First-principles data

formula; space group; system; functional; result
HgAlSCl; P3m1; (11-20) surface, 3.6 Å film; HSE06; surface energy 0.12 J m-2
Ba₄Sr₈MgIn₃; I4mm, No. 107; -; r²SCAN; volume 47.8 Å³/atom